{"formula": "largely disordered Ca on amorphous Al2O3 with 4.5 O/nm² between them", "xc": "r2SCAN with HSE06 band edges", "remark": "a learned potential made the glass; doubtful", "barrier height ΦBp [eV]": 5.417}
{"formula": "Ra (111) [Im-3m] on Cu2HgSiS4 (010) [Pmn2_1]", "xc": "r2SCAN+rVV10", "minimum interfacial distance [Å]": 2.97, "interface dipole [eV]": -2.98}